formula	symmetry	functional	remark	excess enthalpy over a mechanical mixture of P3m1 PtSSe and P3m1 ZrSSe [meV/atom]
ZrPtS2Se2	Pm	revTPSS	doubtful: it includes the strain energy of another functional's geometry	51.82